| formula | space group | case | method | cell length a [Å] | unit-cell edge length b [Å] | c [Å] | density ρ [g/cc] | average nearest-neighbor distance ⟨dNN⟩ [Å] | shortest bond length from In to its first coordination sphere [Å] |
|---|---|---|---|---|---|---|---|---|---|
| AgIn2NiBiSb | C2 | at 8 GPa | DFT-r2SCAN | 5.473 | 9.557 | 5.317 | 10.01 | 2.789 | 2.828 |